According to HSE06@PBE, CsRbPtCl6(110) (F-43m, No. 216) (14.7 Å film) has an electron affinity (EA) of 4.60 eV.
At the vdW-DF level, a (111) slab of Ir (about 11 Å thick) shows a calculated band gap of 0.00 eV.
According to WC, Ca3Au3PSb2 (P-6) (remark: doubtful: it includes the strain energy of another functional's geometry) has an E_f of -0.81 eV/atom.
At the DFT-PBEsol level, a neutral La vacancy in L12 LaPd3 (Pm-3m) (32-atom cell, Pd-rich) (remark: doubtful) shows an energy of formation of 2.49 eV.